[transition-state theory on r2SCAN+rVV10] pristine W(110), reaction Mo(PhEt)2 → C16H19Mo* + H* (by C-H scission; Mo(PhEt)2 = bis(ethylbenzene)molybdenum) at a full inhibitor layer of acetylacetone (enol) (bound by Hacac → C5H7O2* + ½ H2; 2.7 per nm²), 1.48 nm² periodic slab, gas held at 10 Pa (remark: not checked against measurements; an unconfirmed saddle; with estimated vibrations): Arrhenius activation energy Ea with the adsorbed state as initial state, T = 250 °C = 1.41 eV, log10(ν / s⁻¹) of the reaction out of the adsorbed state at 250 °C = 11.6, decadic logarithm of the rate coefficient in s⁻¹ for reaction out of the adsorbed state at 250 °C = -2.0, log10 kr (reverse reaction, kr in s⁻¹) at 250 °C = 9.2, log10 of the reaction probability at 250 °C = -14.2
[transition-state theory on rev-vdW-DF2//r2SCAN+rVV10] amorphous SiO2 with 4.1 OH per nm², reaction O-H* + Ru(tmm)(CO)3 → O-Ru(CO)3(tmm·H)* (Ru(tmm)(CO)3 = tricarbonyl(trimethylenemethane)ruthenium), 1.45 nm² cell, gas at 10 Pa (remark: this method missed its lab check on sticking probabilities; one patch of a glass that a learned potential made; the reference surface relaxed to a lower form; the slab has a lower form): Arrhenius activation energy Ea with the adsorbed state as initial state, T = 250 °C = 0.85 eV, decadic logarithm of the rate coefficient in s⁻¹ for reaction out of the adsorbed state at 250 °C = 3.8, log10 kr (reverse reaction, kr in s⁻¹) at 250 °C = 2.4, log10 of the site-normalized forward reaction rate in s⁻¹ at 250 °C, treating the reaction as irreversible = -3.7
[transition-state theory on rev-vdW-DF2//r2SCAN+rVV10] bare Cu(111), reaction [C5H7O2]* + HfCp2Cl2 → Cl* + [C5H7O2]Hf(C5H5)2Cl* (HfCp2Cl2 = dichlorobis(cyclopentadienyl)hafnium) at a full inhibitor layer of acetylacetone (enol) (bound by Hacac → C5H7O2* + ½ H2; 2.7 per nm²), 1.48 nm² cell, gas at 10 Pa (remark: not checked against measurements; a higher saddle may lie on the way; an unconfirmed saddle; with estimated vibrations): Arrhenius activation energy Ea with the adsorbed state as initial state, T = 250 °C = 0.84 eV, decadic logarithm of the rate coefficient in s⁻¹ for reaction out of the adsorbed state at 250 °C = 4.5, log10 of the site-normalized forward reaction rate in s⁻¹ at 250 °C, treating the reaction as irreversible = -3.8
[transition-state theory on ωB97M-V//r2SCAN+rVV10] NH2/NH-terminated amorphous Si3N4 (4.3 NH2/nm², 4.3 NH/nm²), reaction NH2* + EtSH → SEt* + NH3 (EtSH = ethanethiol), 1.16 nm² periodic slab, gas held at 10 Pa (remark: r2SCAN+rVV10 missed its lab check on sticking probabilities; its edge-sharing tetrahedra may be unusually reactive; one patch of a glass that a learned potential made; the slab has a lower form): Arrhenius activation energy Ea with the adsorbed state as initial state, T = 250 °C = 1.18 eV, decadic logarithm of the rate coefficient in s⁻¹ for reaction out of the adsorbed state at 250 °C = 0.4, log10 kr (reverse reaction, kr in s⁻¹) at 250 °C = 0.0, log10 of the reaction probability at 250 °C = -10.9
[transition-state theory on r2SCAN+rVV10] clean (110) surface of NiAl, reaction HfCl4 → HfCl3* + Cl*, 0.92 nm² periodic slab, gas held at 10 Pa (remark: this method missed its lab check on sticking probabilities): Arrhenius activation energy Ea with the adsorbed state as initial state, T = 250 °C = 0.38 eV, log10(ν / s⁻¹) of the reaction out of the adsorbed state at 250 °C = 12.8, decadic logarithm of the rate coefficient in s⁻¹ for reaction out of the adsorbed state at 250 °C = 9.1, log10 kr (reverse reaction, kr in s⁻¹) at 250 °C = 11.3, log10 of the site-normalized forward reaction rate in s⁻¹ at 250 °C, treating the reaction as irreversible = 4.1
[transition-state theory on ωB97M-V//r2SCAN+rVV10] a-HfO2 (6.7 OH/nm²), reaction O-[C6H11]* + Hf(NMe2)4 → O-Hf(NMe2)3* + [C6H11]NMe2 (Hf(NMe2)4 = tetrakis(dimethylamido)hafnium) at a full inhibitor layer of 3-hexyne (bound by hexyne + H* → C6H11*; 2.5 per nm²), 1.19 nm² periodic slab, gas held at 10 Pa (remark: not checked against measurements; an unconfirmed saddle; one patch of a glass that a learned potential made; with estimated vibrations): Arrhenius activation energy Ea with the adsorbed state as initial state, T = 250 °C = 1.28 eV, decadic logarithm of the rate coefficient in s⁻¹ for reaction out of the adsorbed state at 250 °C = -3.4, log10 kr (reverse reaction, kr in s⁻¹) at 250 °C = -1.7, log10 of the reaction probability at 250 °C = -15.3
[transition-state theory on rev-vdW-DF2//r2SCAN+rVV10] bare Ru(0001), reaction [C4H9O3P]H* + HfCp(NMe2)3 → [C4H9O3P]Hf(C5H5)(NMe2)2* + HNMe2 (HfCp(NMe2)3 = (cyclopentadienyl)tris(dimethylamido)hafnium) at a full inhibitor layer of butylphosphonic acid (bound by BuPO3H2 → PC4H10O3* + ½ H2; 5.7 per nm²), less one molecule per cell,, 1.57 nm² cell, gas at 10 Pa (remark: not checked against measurements; an unconfirmed saddle; the reference layer relaxed to a lower form; with estimated vibrations): Arrhenius activation energy Ea with the adsorbed state as initial state, T = 250 °C = 2.29 eV, decadic logarithm of the rate coefficient in s⁻¹ for reaction out of the adsorbed state at 250 °C = -13.7, log10 of the reaction probability at 250 °C = -28.5
[transition-state theory on r2SCAN+rVV10] bare Mo(110), reaction Ru(tmm)(CO)3 → C7H5O3Ru* + H* (by C-H scission; Ru(tmm)(CO)3 = tricarbonyl(trimethylenemethane)ruthenium) at a full inhibitor layer of trimethoxy(propyl)silane (bound by Si(nPr)(OMe)3 → SiC5H13O2* + CH2O* + ½ H2; 2.0 per nm²), 1.54 nm² cell, gas at 10 Pa (remark: not checked against measurements; an unconfirmed saddle; with estimated vibrations): Arrhenius activation energy Ea with the adsorbed state as initial state, T = 250 °C = 0.52 eV, log10(ν / s⁻¹) of the reaction out of the adsorbed state at 250 °C = 10.6, decadic logarithm of the rate coefficient in s⁻¹ for reaction out of the adsorbed state at 250 °C = 5.7, log10 kr (reverse reaction, kr in s⁻¹) at 250 °C = 6.3, log10 of the reaction probability at 250 °C = -6.4